Simulation summary

* (001) NiMnP surface [No. 129], t_film = 11.6 Å: r2SCAN meta-GGA net magnetization 1.32 μB per atom
* Ba2TiO4 [P21/c], In substituting for Ti, 1 in 4: DFT (PBEsol) computed width of the largest electronic gap close to EF 2.945 eV, computed ε(lowest unoccupied) − ε(highest occupied) 0.528 eV
* (110) CoRu3V4 surface [No. 123], t_film = 10.5 Å: optPBE-vdW (remark: doubtful: it includes the strain energy of another functional's geometry) surface formation energy 2.39 J m⁻²
* MoCaBa2O6 [No. 12]: DFT (PBEsol) lattice parameter a 10.18 Å, b lattice parameter 5.875 Å, c 5.928 Å, mass density 5.818 g cm⁻³, average nearest-neighbor distance 2.109 Å, β (conventional cell) 125.4 deg
* Zn4HgCd3S8 [No. 6], neutral cadmium vacancy defect (site 1 of 3), 32-atom host supercell, chemical potentials taken from the elemental phases: DFT (PBEsol) E_f 3.56 eV
* (11-20) AuKCl2 surface [No. 194], t_film = 9.9 Å: PET-OMAD-S (machine-learned potential) surface formation energy 0.08 J m⁻²
* MgY2Zn4 [C2/m]: r2SCAN meta-GGA electronic density of states near the Fermi level (within about 0.4 eV) 0.523 states/eV per atom, Hill shear modulus 39.48 GPa, Young's modulus (Voigt–Reuss–Hill average) 99.36 GPa, polycrystalline Poisson's ratio ν (Hill average) 0.258, longitudinal sound velocity vl (polycrystalline) 4.683 km/s, aggregate shear-wave velocity VS 2.673 km/s
* Ti2Hf3C2N3 [No. 166], neutral carbon vacancy defect, 40 atoms/cell: r2SCAN meta-GGA average outward displacement of the defect's nearest neighbors 0.096 Å, maximum host-atom displacement 0.144 Å
* TaLaCa2O6 [No. 148]: r2SCAN meta-GGA computed width of the largest electronic gap close to EF 4.307 eV, computed ε(lowest unoccupied) − ε(highest occupied) 4.307 eV
* Ta2La3N6 [No. 139]: PET-MAD-S 1.6 (machine-learned potential) enthalpy of formation -1.67 eV per atom
* D022 Al3Ta, silver dopant on an aluminum site (site 1 of 2), 1/27 substitution: PET-MAD-S 1.6 (machine-learned potential) substitution energy E_sub 1.30 eV
* EuH2C2O6 [No. 38], boron dopant on a carbon site (site 1 of 3), 1/8 substitution: DFT (PBEsol) substitution energy E_sub -1.47 eV